First-principles data

gas-phase dissociation Mg(OH)(acac)⁺ → Mg(OH) + acac⁺ (rearranged), acac: acetylacetonato | ωB97M-V//ωB97X-D3(BJ) (remark: not checked against measurements) | dissociation energy (T = 0 K) 4.98 eV
gas-phase dissociation TiCl3(dmp)⁺ → TiCl3⁺ + dmp, dmp: 3-dimethylaminopropyl | ωB97M-V//ωB97X-D3(BJ) (remark: not checked against measurements; the ion is at best metastable) | dissociation energy (T = 0 K) 3.67 eV
gas-phase dissociation Sn(allyl)Cl3⁺ → SnCl3 + allyl⁺ | ωB97M-V//ωB97X-D3(BJ) (remark: not checked against measurements) | dissociation energy (T = 0 K) 1.21 eV
gas-phase dissociation Sc(iPr)Cl2⁻ (rearranged) → Sc(iPr)Cl⁻ (rearranged) + Cl | ωB97M-V//ωB97X-D3(BJ) (remark: not checked against measurements) | dissociation energy (T = 0 K) 5.64 eV
Cr(C₂H₄)(CO)₅⁺ → Cr(CO)₅⁺ + C₂H₄ (gas phase) | ωB97M-V//ωB97X-D3(BJ) (remark: not checked against measurements; far from the other functionals; the double hybrid and the other functionals disagree; a ground state's spin is unsure) | dissociation energy (T = 0 K) 1.36 eV
gas-phase dissociation SbH(tBu)2⁻ → SbH(tBu)⁻ + tBu | ωB97M-V//ωB97X-D3(BJ) (remark: not checked against measurements; the ion is at best metastable) | dissociation energy (T = 0 K) 0.38 eV
gas-phase dissociation YEt2(OH)⁻ (rearranged) → YEt(OH) + C2H5⁻ | ωB97M-V//ωB97X-D3(BJ) (remark: not checked against measurements) | dissociation energy (T = 0 K) 3.32 eV
the gas-phase dissociation Ni(OH)(dmap)⁻ → Ni(dmap)⁻ + OH, dmap: 1-dimethylamino-2-propoxo | ωB97M-V//ωB97X-D3(BJ) (remark: not checked against measurements; a ground state's spin is unsure) | dissociation energy (T = 0 K) 4.47 eV
gas-phase dissociation MnCp(CO)2(NH3)⁺ → MnCp(CO)(NH3) + CO⁺ | ωB97M-V//ωB97X-D3(BJ) (remark: not checked against measurements; the double hybrid and the other functionals disagree; a ground state's spin is unsure) | dissociation energy (T = 0 K) 9.54 eV
gas-phase dissociation CoCp(C4H6)⁺ → Co(C4H6) + Cp⁺, ligand: butadiene | ωB97M-V//ωB97X-D3(BJ) (remark: not checked against measurements; the double hybrid and the other functionals disagree; a ground state's spin is unsure) | dissociation energy (T = 0 K) 5.77 eV
gas-phase dissociation S(NHMe)(NEtMe)⁻ (in loosely held pieces) → S(NEtMe) + NHMe⁻ | ωB97M-V//ωB97X-D3(BJ) (remark: not checked against measurements; the ion is at best metastable) | dissociation energy (T = 0 K) 1.34 eV
gas-phase dissociation CoCp(CO)(thf)⁺ → CoCp(thf) + CO⁺, thf: tetrahydrofuran | ωB97M-V//ωB97X-D3(BJ) (remark: not checked against measurements; the double hybrid and the other functionals disagree) | dissociation energy (T = 0 K) 9.64 eV
the gas-phase dissociation Cr(CO)4(NCMe)⁻ (rearranged) → Cr(CO)4⁻ + MeCN, NCMe: acetonitrile | ωB97M-V//ωB97X-D3(BJ) (remark: not checked against measurements; the ion may have a lower form) | dissociation energy (T = 0 K) 0.90 eV
Fe(OAc)₃⁻(g) → Fe(OAc)₂(g) + OAc⁻(g) | ωB97M-V//ωB97X-D3(BJ) (remark: not checked against measurements) | dissociation energy (T = 0 K) 2.24 eV
gas-phase dissociation BMe2(Me-amd)⁻ → BMe(Me-amd) + CH3⁻, Me-amd: N,N'-dimethylacetamidinato | ωB97M-V//ωB97X-D3(BJ) (remark: not checked against measurements; the ion is at best metastable; a dipole-bound anion wouldn't show in this basis) | dissociation energy (T = 0 K) 2.67 eV
the gas-phase dissociation Ti(OMe)4(OMe2)⁺ → Ti(OMe)4⁺ + Me2O | ωB97M-V//ωB97X-D3(BJ) (remark: not checked against measurements) | dissociation energy (T = 0 K) 1.10 eV